Computed values

LaAuCuGa2 [P4/nmm], (110) surface, 4.3 Å film by SOGGA -> work function φ 3.9 eV
CaPt2Ga2, (100) film, about 8 Å thick (on the ordered crystal's own axes), with Ba for the outermost Ca by vdW-DF3-opt2 -> work function φ 3.6 eV
Sr5AgO6 [C2/m], (010) surface, 15.8 Å film by HSE06 -> work function φ 1.8 eV
TiSn4S5Se5, P substituting for S (site 1 of 5) in a sheet, 1 in 10 by r2SCAN+rVV10 -> work function φ 6.3 eV
FePt3Cu2 [Cmmm], (010) surface, 11.7 Å film by HSE06 -> work function φ 5.0 eV
hexagonal Al3NiIr2Y3 [#189], (10-10) surface plane, 17.9-Å-thick slab by HSEsol -> work function φ 3.1 eV
tetragonal RhIr2Fe [#119], (100) surface plane, 3.8-Å-thick slab by PBEsol -> work function φ 5.0 eV
cubic SnAuCu [#216], (110) surface plane, 6.4-Å-thick slab by HSE06 (remark: doubtful) -> work function φ 4.4 eV
GeSi3C3Sn [Amm2], (010) surface, 10.3 Å film by PBEsol -> work function φ 4.9 eV
orthorhombic Ge2Si2C [#44], (100) surface plane, 5.4-Å-thick slab by r2SCAN+rVV10 (remark: doubtful: the cells may differ in a second way, such as a distortion that only some of them made, so their differences needn't come from the stated change) -> work function φ 4.8 eV
Ta3W2Mo3 [Immm], (010) surface, 4.5 Å film by r2SCAN -> work function φ 4.6 eV
Ca2Cu3 [P-3m1], (11-20) surface, 8.2 Å film by r2SCAN -> work function φ 3.3 eV
orthorhombic ZnIrY [#63], (100) surface plane, 8.3-Å-thick slab by LDA -> work function φ 3.1 eV
tetragonal AlMg2Ca3 [#123], (110) surface plane, 8.1-Å-thick slab by LDA -> work function φ 3.4 eV
tetragonal RhCaSiN [#129], (100) surface plane, 3.9-Å-thick slab by rVV10 (remark: doubtful) -> work function φ 3.8 eV
tetragonal CuAu2Sc3 [#123], (101) surface plane, 6.3-Å-thick slab by r2SCAN+SOC -> work function φ 3.4 eV